First-principles data

Formula, Space group, Theory, Result
cubic Mg2HgSn intermetallic, Fm-3m, r2SCAN, ΔEf -0.2 eV atom⁻¹
tetragonal lanthanum manganese zinc nitride (La2MnZnN), P4/mmm, PBEsol, polycrystalline shear wave velocity 2.601 km/s; Debye temperature from elastic constants 317.3 K